First-principles data

KGaSnS4 (I-4); r2SCAN+D3(BJ) (remark: doubtful: it includes the strain energy of another functional's geometry); formation energy per atom -0.9 eV atom⁻¹
Ga2AlPAs2 (P3m1), +1.5% biaxial strain in the (0001) plane, other dimensions held; HSE06; computed direct gap E_g,dir 1.801 eV
hexagonal-diamond germanium, under uniaxial strain of -1% in the [1-100] direction; PBEsol; strain energy 0.916 meV/atom; uniaxial stress (tension positive) -1.293 GPa
Fe1 Ir3 Rh1 (Cm); HSE06 (remark: not the ground state); formation energy per atom -0.2 eV atom⁻¹